Calculated properties

* B2 HfIr: HSE (remark: doubtful: it includes the strain energy of another functional's geometry) formation energy from the elements -1.03 eV/atom; vs experiment: HfIr (phase not stated): formation enthalpy = -196.1 kJ/mol (crystal structure not reported)
* Pb$_{3}$CdS$_{2}$Se$_{2}$ in R3m, #160: r2SCAN+rVV10 (remark: doubtful: it includes the strain energy of another functional's geometry) formation energy from the elements -0.69 eV/atom
* alpha-ThSi2-type LaSi$_{2}$ in I4$_{1}$/amd, #141: HSE (remark: doubtful: it includes the strain energy of another functional's geometry) formation energy from the elements -0.70 eV/atom; vs experiment: formation enthalpy = -44.4 kcal/mol (298 K)
* SnTaSTe$_{3}$ in P3m1, #156: RPA@r2SCAN formation energy from the elements -0.33 eV/atom
* Y2ScIrIn3Sn2 in Amm2: HSE formation energy from the elements -0.73 eV/atom
* HfZrGe$_{2}$As$_{2}$ in P4mm, #99: GGA-PBEsol formation energy from the elements -0.77 eV/atom
* Sc$_{2}$HfN$_{3}$ in P-3m1, #164: HSE (remark: doubtful: it includes the strain energy of another functional's geometry) formation energy from the elements -2.11 eV/atom
* Si$_{5}$C in Fmmm, #69: GGA-PBEsol formation energy from the elements 0.47 eV/atom
* Cd4Hg3S2Se5 in R3m: PET-OMat-S (machine-learned potential) formation energy from the elements -0.27 eV/atom
* Cs$_{2}$PF$_{6}$ in Fm-3m, #225: r2SCAN+rVV10 (remark: doubtful: it includes the strain energy of another functional's geometry) formation energy from the elements -2.70 eV/atom
* InGaS$_{2}$Se in Cmc2$_{1}$, #36: PBEsol+D3(BJ) formation energy from the elements -0.68 eV/atom
* Sr$_{2}$TaO$_{4}$ in I4/mmm, #139: DFT-LDA formation energy from the elements -3.36 eV/atom